Calculated properties

1. α-cristobalite SiO$_{2}$(101) with a single-silanol density of 4.9 nm⁻², band of the O-H stretch of weakly hydrogen-bonded OH bonded to Si (one mode per cell) at the reacting site before the step Ta-O-H* + HfCl4 → Ta-O-HfCl3* + HCl (earlier: TaCl5 binds at O-H and loses Cl as HCl, then H2O replaces the grafted group's Cl with OH, releasing HCl (four times)), 1.6 nm² supercell: PBEsol mean length of the bonds involved in the stretch 0.986 angstrom
2. (0001)-oriented wurtzite Ga$_{0.67}$Sc$_{0.33}$N between short-circuited silicon-terminated CoSi$_{2}$(111) electrodes, film 8 cation layers thick, zigzag-chain ordering of the rarer cation, CaF2-type CoSi$_{2}$ coherently strained to the film, abrupt monodomain model: LDA on r2SCAN+rVV10 geometries (remark: the same calculation in r2SCAN+rVV10 missed its lab check; includes any change in the interface's bonding) change in electron barrier height on polarisation reversal (pointing away from the electrode minus towards it) -0.55 eV
3. Bi/TaC(100) (single adatom, bare surface): transition-state theory on r2SCAN+rVV10 (remark: this method missed its lab check on barriers) rate constant k$_{hop}$(25 °C) per path, easiest direction 0.0021 s⁻¹, rate constant k$_{hop}$(100 °C) per path, easiest direction 1.9 s⁻¹, rate constant k$_{hop}$(250 °C) per path, easiest direction 4400 s⁻¹, rate constant k$_{hop}$(400 °C) per path, easiest direction 320000 s⁻¹
4. amorphous ternary oxide containing indium and zinc in a mole ratio of 2 to 1, nearest metal to an H on metal at an O vacancy holding one H (charge +1): LAK on r2SCAN geometries (remark: such values missed their lab check; a learned potential made the glass; some sites include a lasting rearrangement of the glass) site-averaged magnitude of the ⁶⁷Zn NMR quadrupolar coupling C_Q (7 such Zn sites) 25.1 MHz, minimum absolute nuclear quadrupole coupling constant C_Q of zinc-67 among 7 sites where that atom is zinc 15.8 MHz, ⁶⁷Zn C_Q magnitude (max of 7 Zn sites) 35.6 MHz, spread (1 s.d.) in the absolute value of the nuclear quadrupole coupling constant C_Q of ⁶⁷Zn among 7 sites where the atom is zinc 7.6 MHz
5. dissociation of adsorbed CH$_{3}$CH$_{2}$I into CH$_{3}$CHI* and H* on Ru(0001) carrying 0.6 p-cymene per nm², 1.59 nm² cell, cymene: p-cymene: r2SCAN+rVV10//rev-vdW-DF2 (remark: the same calculation in rev-vdW-DF2 missed its lab check on clean surfaces' barriers; any barrier to entering the layer is left out; only an estimate, as no saddle converged; further bonds break past the saddle; the top lies below the separated reactants or products) saddle-point energy with respect to the gaseous reactant -1.13 eV
6. aqueous conversion of [HfCl3(H2O)4]⁺ (pentagonal bipyramidal, singlet) to [HfCl3(H2O)5]⁺ (dodecahedral, singlet), H₂O(l) used to balance the equation: LC-ωPBE-D3(BJ)/SMD//B3LYP-D4 with no outer waters (remark: not checked against measurements) standard Gibbs free energy change at 25 °C 20.7 kJ mol⁻¹
7. ordered Mg$_{0.125}$Zn$_{0.875}$Se (F$\bar{4}$3m, #216), Pd-on-Mg substitution (Pd$_{\mathrm{Mg}}$), atomically ordered alloy: HSE06 most positive stable charge state 1 e, q$_{min}$ (lowest stable charge state) -1 e
8. zinc-blende GaP (F-43m), Si on Ga's site next to a vacancy of Ga, charge -1, spin 1/2, about C1 symmetry, nucleus: Si with 4 P at 2.22 to 2.30 Å, part of the defect, 4.54 Å from the atom with the most spin: r2SCAN on HSE06 geometries spin-up minus spin-down electron count in the atom's Voronoi cell 0.000 electrons
9. Ir(hfac)(CO)2 adsorbed on Ir(211) precovered with 4.4 Al per nm², 1.82 nm² cell, hfac: hexafluoroacetylacetonate: rev-vdW-DF2 (remark: this method missed its lab check on clean surfaces; it may split as it lands) adsorption energy (negative values indicate binding) -5.51 eV
10. Si on Ga's site with added H near the interface of pseudomorphic Al0.25Ga0.75N on GaN(0001), 3.6 Å into the GaN from interface 1, the Ga face, (0001), of GaN against Al0.25Ga0.75N: r²SCAN (remark: one site in one model; the passivant doesn't stay bonded at the defect; this method missed its lab check) nitrogen-hydrogen bond length, charge state +2 1.013 angstrom, harmonic ν(N-H) at charge state +2 3509 1/cm, anharmonically corrected N-H stretching frequency, q = +2 3365 1/cm, harmonic N–D stretching frequency, charge state +2 2564 1/cm, anharmonic N-D stretch wavenumber at charge state +2 2486 1/cm
11. amorphous HfO2 with 6.7 OH per nm², Cl atom (bonded to Hf of the surface) of reacted SiMe2Cl2 (split into C2H6ClSi (on O) and Cl (on Hf)), coverage 0.84 per nm²: HSE06 ΔSCF on r2SCAN+rVV10 geometries (remark: its lab check passed, but had no case like this; one small patch, and a learned potential made the glass; other products may be lower) Cl 2p3/2 core ionization energy (relative to the vacuum level of the surface with no adsorbate, calibrated using one experimental peak) 202.85 eV
12. gas-phase ion-pair formation e⁻ + SnMe3(NMe2) → SnMe2(NMe2)⁺ + CH3⁻ + e⁻: CCSD(T)//ωB97X-D3(BJ) (remark: not checked against measurements) minimum energy thermochemically required for the reaction at 0 K 8.76 eV
13. cubic BAs (F-43m), interstitial Ti, charge +1, 3 unpaired electrons: HSE06 titanium–boron distance for the 4 closest boron neighbors 2.15 angstrom, force constant k of the Ti–B stretch (4 nearest B atoms) 7.0 eV/Å², titanium–arsenic distance for the 6 closest arsenic neighbors 2.52 angstrom, force constant k of the Ti–As stretch (6 nearest As atoms) 7.9 eV/Å²
14. amorphous InGaZnO$_{4}$ generated with a cooling rate of 3 K/ps, In atom (bonded to 5 O; 3.70 Å from the defect) at an O vacancy holding one H (charge +1; as H on metal; the missing O was bonded to 2 In and 2 Zn; nearest metals Zn at 1.9 Å, In at 2.0 Å, Zn at 2.3 Å, In at 2.4 Å and Ga at 3.4 Å): LAK on r2SCAN geometries (remark: such values missed their lab check, which had only other elements; a learned potential made the glass) ¹¹⁵In C_Q -253 MHz
15. Sb_Zn-doped Zn$_{2}$SnO$_{4}$ (P$_{4122}$) at 6.25% site fraction, 1.5×10²¹ Sb/cm³, periodic supercell, dopant charge state q = 0, site next to 4 O, undoped r2SCAN cell parameters, site point group 2, SOC not included: TASK on r2SCAN geometries (remark: not checked against measurements) height of the Fermi level above the conduction band bottom for rigid-band doping of the pure crystal to the same free-electron density 1.286 eV, N(E$_{F}$) of the undoped host with rigid bands filled to the same electron concentration 2.3e+21 per eV per cm³
16. Al$_{0.75}$Sc$_{0.25}$N:O in the held-flat layered hexagonal structure, O on 6.25% of anion sites, compensating cation vacancies on 2.08% of cation sites, Al$_{35}$Sc$_{12}$N$_{45}$O$_{3}$ SQS supercell, one configuration, coherent with wurtzite (0001) at +2% biaxial strain: PBEsol (remark: not checked against measurements) a-axis length 3.292 angstrom, c 4.359 angstrom
17. bare (10$\bar{1}$0) surface of AlN, ordered monolayer of the phosphonic acid C11H25O3P (R-PO(OH)2 → RPO3H* + H*, R = undecyl, H* on a surface anion), 4.32 molecules per square nanometre, with 2 in the computational cell: r2SCAN+rVV10 on rev-vdW-DF2 geometries (remark: this kind of calculation missed its lab check; such changes were mostly too negative; protons moved, so the layer isn't quite the equation's product; the molecules pull a cation off the surface, and may etch it) coating-induced vacuum level shift without band bending -0.62 eV
18. Si-Si bond-breaking attack of HF$_{2}$⁻(aq) on the Si(SiH$_{3}$)F$_{2}$-SiH$_{3}$ cluster model of silicon, 1 further explicit water, etchant at 1 mol/L, associative path: PBE0-D3(BJ)/SMD//B3LYP-D4 (remark: this method missed its lab check; the change with temperature is unreliable; with so few waters the barrier may be far off) lg(k/s⁻¹) per bond from Eyring theory at 80 °C and c(etchant) = 1 mol/L 2.0
19. amorphous In-Ga-Zn-O (In:Ga:Zn = 2:3:1), O atom (neighbours Ga at 1.82 Å (which has 4 O), Ga at 1.93 Å (5 O), In at 2.19 Å (5 O), Zn at 2.31 Å (5 O); 2.58 Å from the defect) at an O vacancy (charge +2; the missing O was bonded to 2 In, 1 Ga and 1 Zn; nearest metals In at 2.3 Å, Zn at 2.3 Å, In at 2.9 Å, Ga at 2.9 Å and Ga at 3.4 Å), spectrum broadened by 1 eV, photon energies calibrated using the experimental ZnO peak: r2SCAN with half a core hole (remark: not checked against measurements; a learned potential made the glass) O K-edge XANES peak height (absolute cross section, peak 1 of 2) 0.98 Mb, O K-edge XANES peak height (absolute cross section, 2nd of 2 peaks) 1.05 Mb
20. beta-Si3N4 (P63/m), Si on N's site next to Ti on Si's site, charge +2, spin 3/2, on the N site with 3 Si at a mean 1.74 Å, about Cs symmetry, nucleus: Ti with 5 N at 2.34 to 2.75 Å and 3 Si at 2.56 to 2.66 Å, part of the defect and with the most spin: HSE06 (remark: the ground state is unsure) spin-up minus spin-down electron count in the atom's Voronoi cell 2.160 electrons, s-projected spin magnetization within the atom's PAW sphere 0.019 electrons, p-orbital spin population in the atom's PAW sphere 0.019 electrons, d-orbital spin population in the atom's PAW sphere 1.846 electrons
21. gaseous Ge(allyl)2, name: bis(allyl)germanium: G0W0@ωB97X-D3(BJ)//ωB97X-D3(BJ) (remark: not checked against measurements) IE of occupied level 15, numbered from the top with degenerate levels merged 21.8 eV, IE of occupied level 16, numbered from the top with degenerate levels merged 24.6 eV, IE of occupied level 17, numbered from the top with degenerate levels merged 25.8 eV
22. fluorinated rutile SnO2(110), with 9.3 F per nm², reaction Sn* + 4 F* + CH3SH(g) → Sn vacancy + SnF3(SCH3)(g) + HF(g) at a top Sn atom (originally bonded to 5 O and 1 F), 1.29 nm² cell: HSE06-D3(BJ)//r2SCAN+rVV10 (remark: r2SCAN+rVV10 missed its lab check on which materials etch; sensitive to the slab's thickness) overall reaction energy per removed atom 5.28 eV
23. amorphous In-Zn oxide (In:Zn = 1:5), In atom (with a share of the trapped electrons; neighbours O at 2.13, 2.29 and 2.35 Å; nearest metal Zn at 2.95 Å; 1.5 Å from the defect) at an O vacancy (charge 0; the missing O was bonded to 2 In and 2 Zn; nearest metals In at 1.5 Å, Zn at 2.0 Å, In at 2.5 Å, Zn at 2.5 Å and Zn at 3.3 Å): HSE06 on r2SCAN geometries (remark: such values missed their lab check, which had only other elements; a learned potential made the glass; includes a lasting rearrangement of the glass) ¹¹⁵In C_Q -369 MHz, EFG tensor asymmetry 0.42
24. gas-phase dissociative ionization e⁻ + Co(CO)(NO)(PMe3) → Co(CO)(PMe3) + NO⁺ + 2 e⁻: r2SCAN-D4//ωB97X-D3(BJ) (remark: not checked against measurements) minimum energy thermochemically required for the reaction at 0 K 12.17 eV
25. 4H-SiC (P6$_{3}$mc, #186), O-on-C substitution adjacent to the C vacancy (O$_{\mathrm{C}}$–V$_{\mathrm{C}}$), C h site and C k site, spin polarization 0 μB at q=0, 1 μB at q=-1, metastable atomic arrangement at q=0: HSE06 (remark: such energies were too low in their lab check) vertical excitation energy from the defect level to the CBM, initial charge state -1 0.54 eV, photon energy of vertical emission on hole capture at charge -1, if radiative 2.60 eV
26. hydroxylated hexagonal La2O3(0001), with 10.0 OH per nm², surface O atom (bonded to H and 2 La, and to Hf of the adsorbate; donating an H bond to O; 0.1 Å above the adsorbate-free surface's top heavy atom) beside the adsorbed product of the step O-H* + Hf(NEtMe)4 → O-Hf(NEtMe)3* + HNEtMe, coverage 0.83 per nm²: HSE06 ΔSCF on r2SCAN+rVV10 geometries (remark: its lab check passed, but had no case like this; one of several forms of this termination; the surface is metastable, as it has a lower form; the substrate's O line converged slowly; the product may have lower forms; a little less sure, as it converged slowly) XPS chemical shift of O 1s from the substrate component 2.68 eV
27. Au (Fm$\bar{3}$m, #225), Ir solute atom at an Au lattice site, coherent TB on (111),: r2SCAN (VASP) V$_{rel}$ (far from the fault) -5.2 Å^3
28. inward diffusion of N at the Si/Ti-terminated C54-TiSi$_{2}$(131) surface, axes a < b < c, the most weakly bound atom of an adsorbed layer of 5.4 N atoms/nm² (4 per cell), with the others left on the surface, from its most stable site on the surface to that up to 2.15 Å deep: r2SCAN+rVV10 + harmonic transition-state theory on rescaled rev-vdW-DF2 geometries and vibrations (remark: not checked against measurements; a lower route may have been missed) log₁₀(k/s⁻¹) at 200 °C 1.4, log₁₀(k/s⁻¹) at 300 °C 3.4, log₁₀(k/s⁻¹) at 400 °C 4.9
29. metathesis reaction TiH$_{2}$I$_{2}$ + BH$_{3}$ → TiH$_{3}$I + BH$_{2}$I in the gas phase: PW6B95-D3(BJ)//ωB97X-D3(BJ) (remark: not checked against measurements) 298 K reaction enthalpy 123.7 kJ mol⁻¹
30. TaHCp2 adsorbed on N-terminated ε-TaN(10-11): rev-vdW-DF2 (remark: an adsorbate's ring lies on the surface, and has nearly left its metal; some starts fell apart, so it may be short-lived) longest Ta-H bond length in the adsorbate 2.02 angstrom
31. prereaction complex for gas-phase formation of RuH(CH$_{2}$CHCH$_{2}$)$_{2}$(NH$_{2}$) from Ru(CH$_{2}$CHCH$_{2}$)$_{2}$ and NH$_{3}$ by oxidative addition (OA), total electron spin 0: PW6B95-D3(BJ)//ωB97X-D3(BJ) (remark: not checked against measurements) enthalpy at 298 K with respect to the infinitely separated reactants -86.6 kJ mol⁻¹
32. gallium nitride (GaN), Al-on-Ga substitution adjacent to a Ca-on-Ga substitution (Al$_{\mathrm{Ga}}$–Ca$_{\mathrm{Ga}}$), charge +1, spin 1, about C1 symmetry, nucleus: Al with 4 N at 1.85 to 1.91 Å, part of the defect, 4.0 Å from the atom with the most spin: PBEsol on HSE06 geometries quadrupole coupling constant C$_{Q}$(²⁷Al) 3.18 MHz, spin-up minus spin-down electron count in the atom's Voronoi cell 0.001 electrons